r²SCAN run on tetragonal VZn₄Mg₁₁Se₁₆ (space group I4/mmm) finished: formation energy from the elements = -1.2 eV per atom
r²SCAN run on MgBePtO4 (space group Pnma) finished: shear modulus = 90 GPa, E = 229 GPa
r²SCAN run on monoclinic AlCuLa₂O₆ (space group P2₁/c) finished: largest site-resolved magnetic moment = 0.81 Bohr magnetons, magnetisation μ0M = 0.00 T, energetic preference for ferromagnetism over the lowest-lying alternative ordering = -165 meV per magnetic atom
r²SCAN run on Na3NbO4 (space group I-43m) finished: self-trapping energy EST for electrons = 0.74 eV, electron polaron level below the CBM = 1.83 eV, depth of the self-trapped electron level on Nb = 1.83 eV
r²SCAN run on tetragonal RuNiMo₂ (space group I4/mmm), (111)-oriented surface, without spin polarization finished: work function Φ = 4.5 eV
r²SCAN run on Nb2O5 (space group I4/m) finished: area-weighted mean surface energy from the Wulff construction = 0.47 J/m2, fraction of the Wulff shape covered by the predominant {hkl} family = 48 %, equilibrium crystal shape (ECS) flatness = 1, elongation of the crystal's equilibrium form = 2.32, sphericity (Wulff construction) = 0.84, energy of formation of a 5 nm nanocrystal = -2.722 eV per atom
r²SCAN run on tetragonal AlZn₂AgO₄ (space group I-42m), (101)-oriented surface (remark: may be polar) finished: surface energy σ = 1.3 J/m2
r²SCAN run on monoclinic NiFeP₆ (space group C2/m) finished: total magnetic moment per atom = 0.0 μB/atom
r²SCAN run on orthorhombic Sc₄GeSe₃ (space group Pnnm) finished: bulk elastic modulus = 84 GPa
r2SCAN+rVV10 run on TiSb2 (space group C2/m), (001) surface finished: work function Φ = 5.0 eV
HSE06 run on tetragonal Zn₂CdMgSe₄ (space group I-4) finished: calculated smallest direct band-gap energy Eg,dir = 2.47 eV, calculated Eg (with SOC) = 2.33 eV
r²SCAN run on trigonal Al₂ZnRh (space group P-3m1) finished: cell volume per atom = 15 A^3/atom
r²SCAN run on Sc2Au2B3 (space group P-3m1), no spin finished: cell volume per atom = 13 A^3/atom
r2SCAN+rVV10 run on BaIr4Sn2Sb10 (space group C2/m) finished: total magnetic moment per atom = 0.0 μB/atom
the study of doping limits (r2SCAN+rVV10, against HSE06's band edges) run on trigonal MoGaTe₃ (space group P3) finished: p-type dopability limit above the valence band edge = -0.70 eV
r2SCAN+U run on triclinic V₉TiO₂₅ (space group P-1) finished: bulk elastic modulus = 33 GPa
r²SCAN run on cubic WSc₂N₄ (space group Fd-3m) finished: cell volume per atom = 12 A^3/atom
r²SCAN run on monoclinic Pd₅Fe₂ (space group C2/c) finished: largest site-resolved magnetic moment = 3.48 Bohr magnetons, magnetisation μ0M = 0.96 T, magnitude of the spin polarisation of the Fermi-level density of states = 66 %, energetic preference for ferromagnetism over the lowest-lying alternative ordering = 47 meV per magnetic atom
r2SCAN+U+rVV10 run on monoclinic CuPdN₄O₁₂ (space group P2₁), (100)-oriented surface finished: VBM depth below vacuum = 6.8 eV
r²SCAN run on ZnGa5HfN7 (space group C222), (111) surface (remark: may be polar) finished: surface energy σ = 2.1 J/m2
r2SCAN+rVV10 run on orthorhombic VAgRb₂Te₄ (space group Fddd) finished: formation energy from the elements = -0.7 eV per atom
r²SCAN run on triclinic Mn₄Y₃CaSrNaK₂O₁₆ (space group P-1) finished: cell volume per atom = 12 A^3/atom
r²SCAN run on TiMoBC (space group Cmcm) finished: total magnetic moment per atom = 0.0 μB/atom
HSE06 run on orthorhombic VAlO₄ (space group Cmcm) finished: calculated smallest direct band-gap energy Eg,dir = 4.75 eV